Computed values

| compound | symmetry | functional | remark | result |
|---|---|---|---|---|
| Au (111)/Cu2MgSiSe4 (010) | - | r2SCAN+rVV10 with HSE06 band edges | this method failed a lab check: a barrier's change between two metals on one substrate | electron barrier 1.13 eV; hole barrier 0.987 eV |
| NbAs (101) on a GdVO4 (100) substrate | - | r2SCAN+rVV10 | - | shortest distance across 2.04 Å; interface dipole -0.0555 eV |
| LaMg (100) on a BaSb2O6 (10-11) substrate | - | r2SCAN+rVV10 | this method failed a lab check: work of separation | work of separation 4.65 J/m² |
| Zr2PbC MAX phase | - | r2SCAN | - | volume 18.7 Å³/atom |
| P-3m1 Sb2Te(0001) on Pca21 Bi2MoO6(100) | - | r2SCAN+rVV10 | this method failed a lab check: work of separation | work of separation 0.346 J/m² |
| CaMg2Bi2 (0001) on a GaAs (110) substrate, lattice match 3 | - | r2SCAN+rVV10 | - | work of separation 0.749 J/m²; shortest distance across 2.55 Å; interface dipole -1.28 eV |
| BaCu2S2 (100) on a CrSi2 (10-10) substrate | - | r2SCAN+rVV10 | - | shortest distance across 2.20 Å |
| ordered Ba3Sb0.5P1.5 | #122 | r2SCAN | - | shear modulus 14 GPa; Young's modulus 36 GPa |
| Ba4As2O (101)/Mg3Sb2 (0001) stack | - | r2SCAN+rVV10 with HSE06 band edges | - | valence offset (film less substrate) -0.0270 eV; conduction offset (film less substrate) 0.588 eV |
| OsAl2 | I4/mmm | r2SCAN | - | volume 13.8 Å³/atom |
| Ia-3 Dy2O3(110) on Fm-3m Ar(110) | - | r2SCAN+rVV10 | - | work of separation 0.191 J/m²; shortest distance across 3.02 Å; interface dipole 0.383 eV |
| LuIr2 (110) on an InP (110) substrate | - | r2SCAN+rVV10 | - | shortest distance across 2.29 Å; interface dipole 0.303 eV |
| PtSi on ZnS(110) | - | r2SCAN with HSE06 band edges | this method failed a lab check: a barrier's change between two contacts on one III–V crystal; this method failed a lab check: a barrier's change between two nitrides or other such compounds on Si or Ge | electron barrier 1.71 eV; hole barrier 1.64 eV |
| Pt (111)/t-ZrO2 (101) | - | r2SCAN+rVV10 with HSE06 band edges | this method failed a lab check: a barrier's change between two metals on one substrate | electron barrier 2.63 eV; hole barrier 3.07 eV |
| Pm-3n Nb3Pt(110) on C2/c LiTa3O8(110) | - | r2SCAN+rVV10 with HSE06 band edges | this method failed a lab check: a barrier's change between two metals on one substrate | electron barrier 0.236 eV; hole barrier 4.67 eV |
| F-43m InP(110) on Fd-3m Mg2GeO4(110) | - | r2SCAN+rVV10 | - | work of separation 1.65 J/m²; shortest distance across 2.13 Å; interface dipole -0.565 eV |
| Ni2In3 (01-11)/Ge (100) | - | r2SCAN+rVV10 with HSE06 band edges | this method failed a lab check: a barrier's change between two metals on one substrate | electron barrier 0.716 eV; hole barrier -0.0452 eV |
| Ti8N5 | #115 | r2SCAN | - | formation energy -1.58 eV/atom |
| Nb (110) on a SmRh (110) substrate | - | r2SCAN+rVV10 | - | work of separation 3.16 J/m²; shortest distance across 2.51 Å; contact potential 1.18 eV |
| P63/mmc Ho(0001) on P-4m2 CdZnTe2(112) [zincblende (110)] | - | r2SCAN+rVV10 | - | shortest distance across 2.93 Å; interface dipole -0.861 eV |
| Pb2ZrTiO6 (110) [perovskite (100)] on a ZrOS (100) substrate | - | r2SCAN+rVV10 | - | work of separation 2.31 J/m²; shortest distance across 2.05 Å; interface dipole -0.771 eV |
| monolayer BiOCl on Pd(111) | - | r2SCAN+rVV10 with HSE06 band edges | this method failed a lab check: a barrier's change between two contacts, against spectra | hole barrier 3.46 eV |
| Sc2OSe2 | #12 | r2SCAN | - | electronic permittivity by r2SCAN 6.95 |
| P63/mmc Zr(0001) on R-3m GaGeTe(0001), fit 2 | - | r2SCAN+rVV10 with HSE06 band edges | this method failed a lab check: a barrier's change between two metals on one substrate | electron barrier 0.639 eV; hole barrier 0.165 eV |
| NbRuSb (110)/Cu3VS4 (110) stack | - | r2SCAN+rVV10 with HSE06 band edges | - | valence offset (film less substrate) 0.808 eV; conduction offset (film less substrate) -0.201 eV |
| Fm-3m Ag(110) on F-43m CuBr(110) | - | r2SCAN+rVV10 | this method failed a lab check: work of separation | work of separation 0.929 J/m² |
| InGaAs2 (100) [zincblende (110)] on a KMgF3 (100) substrate | - | r2SCAN+rVV10 | - | work of separation 0.361 J/m²; shortest distance across 2.43 Å; interface dipole 0.566 eV |
| ZnTe/AlSb on AlSb(110) | - | HSE06 with spin–orbit coupling | this method failed a lab check: barrier for electrons | electron barrier from the first layer into the second 0.0762 eV |
| I4/mcm V5Si3(110) on Pm-3m ZrRh3(110) | - | r2SCAN+rVV10 | - | work of separation 5.17 J/m²; shortest distance across 2.24 Å; contact potential 0.380 eV |
| LaP (100)/CdTe (100) stack | - | r2SCAN+rVV10 with HSE06 band edges | - | valence offset (film less substrate) 0.683 eV; conduction offset (film less substrate) -0.534 eV |
| NbTe4 (110)/Nb2O5 (001) | - | r2SCAN+rVV10 with HSE06 band edges | this method failed a lab check: a barrier's change between two metals on one substrate | electron barrier 0.298 eV; hole barrier 3.81 eV |
| ZnSnAs2 (110) on a Ca3WO6 (10-1) substrate | - | r2SCAN+rVV10 | - | work of separation 1.12 J/m²; shortest distance across 1.95 Å; interface dipole 1.01 eV |